crystal, space group, system, functional, remark, pairwise interaction energy ΔE_int (positive = repulsive) [eV]
Cd9Se3Te5S, P31m, small pair separation, r²SCAN, -, 0.108
K6Pt3Ge2C16N18, P1, close pair, N12, doubtful: it includes the strain energy of another functional's geometry, 0.022
Pt16Au2Ag9, Cm, middle dopant–dopant configuration, HISS, doubtful: it includes the strain energy of another functional's geometry, 0.043
SnBGe10, P1, long dopant–dopant distance, GFN1-xTB (tight binding), -, -0.068
Li6Nb2PO6, P1, small pair separation, WC, doubtful: it includes the strain energy of another functional's geometry, -0.409
TiIn7As5Sb3, Cm, middle dopant–dopant configuration, SevenNet-0 (machine-learned potential), "doubtful: the cells may differ in a second way, such as a distortion that only some of them made, so their differences needn't come from the stated change", 0.531
Sn6GaGe8C3, P1, long dopant–dopant distance, LDA, doubtful: it includes the strain energy of another functional's geometry, -0.073
Ti7RhAl4C4, P-3m1, middle dopant–dopant configuration, HSE06, doubtful: it includes the strain energy of another functional's geometry, -0.527
Hg2Zn6SeS7, Cm, small pair separation, r2SCAN+SOC, doubtful: it includes the strain energy of another functional's geometry, 0.070
Sc9NbGe6, P1, middle dopant–dopant configuration, HSE12s, doubtful: it includes the strain energy of another functional's geometry, 0.028
Cu10In5B5Se18Br2, P1, far pair, r²SCAN, -, -0.689
Hg3Zn12S3As2Se10, Cm, long dopant–dopant distance, PBEsol, doubtful: the reference from which the result counts may be unsound, -0.246